Formula & Space group & Case & Theory & Result \\
\hline
trigonal ordered PtSe₁.₈Te₀.₂ & P3m1, trigonal & neutral Se antisite on the Pt site (site 3 of 5), supercell size: 60 atoms & rVV10 & DOS near E_F (about ±0.4 eV) 0.311 states/eV per atom \\
orthorhombic Nb₅B₂P & Fmmm, orthorhombic & As substitutional on P, 1 out of 4 & r2SCAN+D3(BJ)-ATM+SOC & DOS near E_F (about ±0.4 eV) 0.265 states/eV per atom \\
A15 Cr₃Rh & - & Fe substitutional on Rh, 1 out of 8 & optB88-vdW & DOS near E_F (about ±0.4 eV) 1.555 states/eV per atom; spin polarization near E_F 4.23 %; total magnetization of the cell 6.947 μB; largest atomic spin magnetic moment 2.469 μB \\
tetragonal Sr₂MgIr₄Sb₃ & P4̄m2, tetragonal & Sn substitutional on Sb (5-fold site), 1 out of 12 & DFT (PBEsol) & DOS near E_F (about ±0.4 eV) 0.497 states/eV per atom \\
cubic TaNbMoRh & F4̄3m, cubic & Ir substitutional on Rh, 1 out of 8 & HSE12s & DOS near E_F (about ±0.4 eV) 0.733 states/eV per atom \\
hexagonal WAl₅ & P6₃22, hexagonal & - & TASK & DOS near E_F (about ±0.4 eV) 0.158 states/eV per atom \\
Ba3MnSb2O9 & P-3m1 & Mo substituting for Sb, 1 in 4 & DFT (PBEsol) & DOS near E_F (about ±0.4 eV) 0.207 states/eV per atom; spin polarization near E_F -4.96 %; total magnetization of the cell 8.881 μB; largest atomic spin magnetic moment 4.150 μB \\
orthorhombic V₄Cr₃Ru & Pmmm, orthorhombic & - & DFT (r2SCAN) & DOS near E_F (about ±0.4 eV) 0.659 states/eV per atom; G_H 97.97 GPa; aggregate Young's modulus Y (VRH) 259.7 GPa; VRH Poisson's ratio 0.325; aggregate compressional wave velocity V_P 7.019 km/s; shear sound speed (polycrystalline) 3.571 km/s \\